self-trapped holes (a peroxide at charge +2) in amorphous In-Ga oxide (In:Ga = 1:5) by HSE06 (relaxed in HSE06) (remark: a learned potential made the glass; not checked against measurements, and a related check on crystals missed) → standard deviation over sites at the top of the valence band of the effective correlation energy U 0.24 eV